First-principles data

BaHBrCl (Pm, monoclinic), -0.5% biaxial strain in the (001) plane by WC → strain energy 0.188 meV/atom, average in-plane stress (σxx + σyy)/2 (tensile > 0) -0.227 GPa
cubic InN, +2% uniaxial strain along [110] by PBEsol → strain energy 2.524 meV/atom, longitudinal stress in uniaxial tension (+) or compression (−) 2.766 GPa
CdCa3O4 (Pmmm, orthorhombic), -1.5% biaxial strain in the (001) plane by r2SCAN → strain energy 4.844 meV/atom, average in-plane stress (σxx + σyy)/2 (tensile > 0) -3.883 GPa
CsI2 (C2/m, monoclinic), +1% biaxial strain in the (100) plane by LDA → strain energy 0.627 meV/atom, average in-plane stress (σxx + σyy)/2 (tensile > 0) 0.213 GPa
InGaSSe (Cm), -2.25% biaxial strain in the (001) plane, other dimensions held by MACE-MPA-0+D3(BJ) (machine-learned potential) → strain energy 10.23 meV/atom, average in-plane stress (σxx + σyy)/2 (tensile > 0) -3.308 GPa
TaSr2NO3 (Cmcm, orthorhombic), -1.2% biaxial strain in the (010) plane by MACE-MPA-0 (machine-learned potential) → strain energy 3.056 meV/atom, average in-plane stress (σxx + σyy)/2 (tensile > 0) -2.750 GPa
wurtzite MgSe, +1% biaxial strain in the (0001) plane by LDA → strain energy 1.522 meV/atom, average in-plane stress (σxx + σyy)/2 (tensile > 0) 0.897 GPa
CoPS (Pmn21), -1% uniaxial strain along [100] by optB88-vdW → strain energy 1.006 meV/atom, longitudinal stress in uniaxial tension (+) or compression (−) -2.236 GPa
Bi2MgO6 (P4_2/mnm, tetragonal), +1% biaxial strain in the (001) plane by r2SCAN+SOC → strain energy 1.708 meV/atom, average in-plane stress (σxx + σyy)/2 (tensile > 0) 2.131 GPa
C15 Cr2Ti, +2.25% shear strain between [001] and [110] by PET-OMat-S (machine-learned potential) → strain energy 1.419 meV/atom, shear stress 1.552 GPa
Sr2AuBiO6 (C2/m), +0.8% biaxial strain in the (010) plane by PBEsol → strain energy 0.854 meV/atom, average in-plane stress (σxx + σyy)/2 (tensile > 0) 1.134 GPa
Al2GaScN4 (P-42m, tetragonal), +1.5% biaxial strain in the (001) plane, other dimensions held by r2SCAN → strain energy 6.239 meV/atom, average in-plane stress (σxx + σyy)/2 (tensile > 0) 5.736 GPa
Cu6SnWSe4S4 (Imm2), +2.4% biaxial strain in the (010) plane, other dimensions held by r2SCAN+SOC → strain energy 9.635 meV/atom, average in-plane stress (σxx + σyy)/2 (tensile > 0) 2.894 GPa
antiperovskite PbSr3O, -1% biaxial strain in the (110) plane by AM05 → strain energy 1.839 meV/atom, average in-plane stress (σxx + σyy)/2 (tensile > 0) -1.130 GPa
TeO3 (R-3c), +1% uniaxial strain along [0001] by PBEsol → strain energy 0.684 meV/atom, longitudinal stress in uniaxial tension (+) or compression (−) 1.896 GPa
TaLaBa2O6 (C2/m, monoclinic), -3% biaxial strain in the (001) plane by PET-OMAD-S (machine-learned potential) → strain energy 12.44 meV/atom, average in-plane stress (σxx + σyy)/2 (tensile > 0) -4.461 GPa